Computed values

hexagonal Co2Ge (P6_3/mmc) by PBEsol+SOC => electronic DOS in a window of about ±0.2 eV centered on the Fermi energy 1.071 states/eV per atom